First-principles data

r²SCAN+rVV10 run on freestanding (100)-oriented HfO2 thin film 2 cation layers thick, cut from the ferroelectric orthorhombic Pca2_1 phase, bare slab, in-plane cell relaxed, areas taken before relaxation, polar axis [001] (remark: not checked against measurements; the film left that phase as it relaxed, and what it became depends on the search) finished: average bond distance in metal layer 1 counting inward from the surface (mean of top and bottom) = 2.043 Å
HSE06 on r²SCAN geometries run on heavily doped SiGe (F-43m) with 3.12% substitution of Si by In ([In] = 7.3×10²⁰ cm⁻³), neutral dopants arranged periodically in an ordered alloy, fixed undoped r2SCAN cell, without spin-orbit interaction (remark: not checked against measurements) finished: no. of itinerant holes per dopant atom = 1, theoretical bandgap of the undoped material = 1.091 eV
ωB97M-V//ωB97X-D3(BJ) run on reaction Rh(acac) + SiH2Cl2 → Rh(SiH2Cl)(acac)Cl in the gas phase, acac: acetylacetonate finished: κ_Eckart (singlet path, highest TS, 100 °C) = 1, κ_Eckart (singlet path, highest TS, 200 °C) = 1, κ_Eckart (singlet path, highest TS, 300 °C) = 1, κ_Eckart (singlet path, highest TS, 400 °C) = 1
PBEsol run on w-AlN:Y with Y at 16.7% of cation sites, (0001) film, in-plane biaxial strain +1%, a single quasi-random Al40Y8N48 configuration (remark: not checked against measurements) finished: unit-cell dimension a = 3.263 Å, lattice constant c = 5.027 Å
LAK + Boltzmann transport with a constant mean free path run on cubic SrPdSi [P213], cell and coordinates from the r²SCAN meta-GGA (remark: not checked against measurements) finished: orbital magnetoresistance with the field perpendicular to the current (three-axis average, field × mean free path = 100 T nm) = 0.85 %, orbital magnetoresistance with the field perpendicular to the current (three-axis average, field × mean free path = 1000 T nm) = 44 %, orbital LMR at B × MFP = 100 T nm (mean of three axes) = 0.32 %, orbital LMR at B × MFP = 1000 T nm (mean of three axes) = 8.8 %
LAK on r²SCAN geometries run on amorphous In-Ga-Zn oxide (In:Ga:Zn = 1:4:1), O atom (neighbours Ga at 1.90 Å (which has 4 O), In at 2.15 Å (5 O), In at 2.15 Å (4 O), Zn at 2.21 Å (5 O); 2.62 Å from the defect) at an O vacancy (charge +1; the missing O was bonded to 1 In and 2 Ga; nearest metals In at 1.4 Å, Ga at 1.8 Å, Ga at 3.2 Å, Ga at 3.3 Å and Ga at 3.4 Å) (remark: a learned potential made the glass; this form is never the stable one in HSE06) finished: s contribution to the local spin moment in the PAW sphere = 0.005 electrons, α minus β p-electron population in the atom's PAW sphere = 0.059 electrons
r²SCAN+rVV10 run on polar orthorhombic (Pca21) ZrO2 with Be on 6.25% of the cation sites and compensating vacancies on 3.12% of the O sites, 0 GPa, Zr30Be2O62 quasirandom supercell, single configuration finished: effective number of nearest neighbors of Be = 3.0, average bond length of Be = 1.562 Å, effective number of nearest neighbors of Zr = 6.6, average bond length of Zr = 2.139 Å, effective number of nearest neighbors of O = 3.1, average bond length of O = 2.081 Å
harmonic transition-state theory on RPBE//rev-vdW-DF2 run on the reaction SiFI* → SiF* + I* on Ni-terminated δ-Ni2Si(100) (axes b < a < c) (remark: an adsorbate has partly split; the saddle is mainly another motion than the bond's breaking) finished: log10 of the rate constant of the forward reaction in s⁻¹ at 200 °C = 9.5, log10 of the rate constant of the forward reaction in s⁻¹ at 300 °C = 10.0, log10 of the rate constant of the forward reaction in s⁻¹ at 400 °C = 10.3
ωB97M-V//ωB97X-D3(BJ) run on gaseous ZrI, name: zirconium monoiodide (remark: not checked against measurements; a ground state's spin is unsure; probably a little low, as the bonds to iodine come out too short) finished: vertical electron affinity EA_v = 1.15 eV
B2GP-PLYP-D3(BJ)//ωB97X-D3(BJ) run on gas-phase dissociative ionization e⁻ + MgCp(NCO) → Mg(NCO) + Cp⁺ + 2 e⁻ (remark: not checked against measurements) finished: 0 K thermochemical limit for the reaction = 11.79 eV
RPBE//rev-vdW-DF2 run on CH3C overlayer on the Si-terminated (011) face of PtSi (b < a < c axis setting), surface cell area 1.58 nm² (remark: not checked against measurements; the surface itself rearranges; at best metastable in rev-vdW-DF2) finished: average formation energy per adsorbate at a coverage of 5.1 nm⁻², relative to gas-phase CH4 and H2 = 3.07 eV, average formation energy per adsorbate at a coverage of 8.2 nm⁻², relative to gas-phase CH4 and H2 = 3.36 eV
r2SCAN run on an extra K atom in hydrogenated amorphous carbon (a-C:H) with 36% H, charge +1, mean over cells (remark: the glass is a bond-switching model) finished: Q_Bader(K) at the saddle point of the migration path = 0.83 e, transition-state total magnetic moment for migration = 0 μB, shortest interatomic distance to K at the migration transition state = 2.19 Å, host strain energy at the saddle point of the hop = 0.44 eV
ωB97X-D3(BJ) run on the gas-phase reaction MoOCl4 + SiF(OH)(OSiH3)2 → MoO(OSiF(OSiH3)2)Cl3 + HCl, second reactant: a molecular model of a silanol beside a fluoride; surface modeled: silica finished: ΔS of reaction at 1 bar and 298 K = -61.6 J/(mol K), ΣZPE(products) − ΣZPE(reactants) = -6.7 kJ mol⁻¹
ωB97M-V//ωB97X-D3(BJ) run on the gas-phase reaction HfCl4 + Si(OCH3)(OSiH3)3 → Hf(OSi(OSiH3)3)Cl3 + CH3Cl, second reactant: a molecular model of a methoxy group; surface modeled: silica (remark: not checked against measurements) finished: ΔH_rxn at 298 K = -37.7 kJ mol⁻¹, ΔG of reaction at 100 °C and 1 bar = -24.9 kJ mol⁻¹, ΔG of reaction at 200 °C and 1 bar = -21.6 kJ mol⁻¹, ΔG of reaction at 300 °C and 1 bar = -18.5 kJ mol⁻¹, ΔG of reaction at 400 °C and 1 bar = -15.4 kJ mol⁻¹
B2GP-PLYP-D3(BJ)//ωB97X-D3(BJ) run on gas-phase negative-ion formation process PtO + e⁻ → O⁻ + Pt (remark: not checked against measurements; includes a large, rough spin-orbit shift; a ground state's spin is unsure) finished: 0 K thermochemical limit for the reaction = 2.70 eV
harmonic transition-state theory on RPBE//rev-vdW-DF2 run on the reaction SiH3CH3* → SiH2CH3* + H* on Si-terminated ZrSi2(021) (axes c < a < b) (remark: DFT didn't follow the whole path) finished: log10(k_rev/s⁻¹) at 300 °C, per site at unit coverages = 0.1, log10 of the reaction probability per incident gas molecule at 300 °C = -7.3
rev-vdW-DF2//r²SCAN+rVV10 run on gaseous InF(CH3)2 (remark: only r2SCAN+rVV10 has a lab check's verdict) finished: ΔE_dim per dimer, negative when the dimer is bound = -1.79 eV
r²SCAN+rVV10 run on calcium- and germanium-codoped wurtzite AlN, with 12.5% and 12.5% of cation sites occupied, respectively, zero pressure, single Al36Ca6Ge6N48 SQS realization, uniform (no nucleation or domain walls) switching through the layered hexagonal structure finished: average anion displacement during polarization switching, measured against the cations = 1.195 Å, effective charge per anion over the polarization reversal path = -3.00 e
r²SCAN+rVV10 run on beta-Si3N4 (0001) with 6.0 OH and 6.0 NH groups per nm², dicarbonyl(methylcyclopentadienyl)(nitrosyl)molybdenum adsorbed, 1.50 nm² supercell (remark: not checked against measurements; the slab has a lower form) finished: ΔE_ads for the molecularly adsorbed state (negative = stable) = -0.82 eV
r²SCAN+rVV10 run on hydroxylated α-Al2O3(0001), with 15.3 bridging OH per nm², surface Al atom (bonded to 5 O, and to F of the adsorbate; 1.3 Å below the adsorbate-free surface's top heavy atom; one of 2 alike) beside reacted SnF4 (split into F3HOSn (with OH from the slab, on O) and F (on Al)), coverage 0.73 per nm² (remark: other products may be lower) finished: shortest Al-O bond distance = 1.86 Å, d_max(Al–O) = 1.89 Å, Al–F bond length to the adsorbate = 1.96 Å
HSE06 on r²SCAN+rVV10 geometries run on polar orthorhombic (Pca21) Hf0.5Zr0.5O2 with Sb on 6.25% of the cation sites and compensating vacancies on 1.56% of the O sites, stress-free cell, one SQS of composition Hf15Zr15Sb2O63, uniform +P to -P reversal, polar ↔ spacer layers (remark: not checked against measurements; may be too low, as this method's own top may lie elsewhere; another path to the same state is lower) finished: polarization reversal barrier = 43.8 meV per formula unit
r²SCAN+rVV10 with HSE06 band edges run on ZnTe, Co_{i} center, best-case growth conditions for incorporation, μ_Co = 0 eV with the elemental standard state as zero (remark: a lower state may be missing; not checked against measurements) finished: formation energy (charge +2, Fermi level at VBM) = 1.11 eV, formation energy (charge +1, Fermi level at VBM) = 0.85 eV, formation energy (charge 0, Fermi level at VBM) = 2.64 eV, formation energy (charge -1, Fermi level at VBM) = 4.82 eV, formation energy (charge -2, Fermi level at VBM) = 7.05 eV, defect formation energy E^f for a mid-gap Fermi level = 2.02 eV
binary-encounter-Bethe (BEB) theory on Hartree-Fock orbitals with an ωB97M-V threshold run on gaseous Co(CO)2(NO)(CNMe), name: dicarbonyl(methyl isocyanide)(nitrosyl)cobalt (remark: not checked against measurements; its ionization threshold is unsure; Hartree-Fock's electronic state may differ from DFT's; spin-contaminated) finished: total electron-impact ionization cross section at 8 eV = 0.0605 Å², total electron-impact ionization cross section at 10 eV = 0.326 Å², total electron-impact ionization cross section at 12 eV = 0.681 Å², total electron-impact ionization cross section at 15 eV = 1.38 Å², total electron-impact ionization cross section at 20 eV = 3.44 Å², total electron-impact ionization cross section at 30 eV = 8.16 Å²
r²SCAN+rVV10 run on amorphous SiO2 surface with an OH density of 4.1 nm⁻², reaction O-H* + MoCl5 → O-MoCl4* + HCl at a full inhibitor layer of tris(dimethylamino)(methyl)silane (bound by SiMe(NMe2)3 + H* → SiC5H15N2* + C2H7N; 1.4 per nm²), less one molecule per cell,, 1.45 nm² supercell (remark: not checked against measurements; one patch of a glass that a learned potential made; the slab has a lower form) finished: transition-state energy relative to the separated reactants = -0.50 eV, Ea from the adsorbed state = 0.82 eV, ETS(inhibited) − ETS(uninhibited), each at its best site = -0.09 eV, reaction energy to the adsorbed products, relative to the separated reactants = -0.67 eV, ΔEr for non-interacting reactants going to non-interacting products = -0.31 eV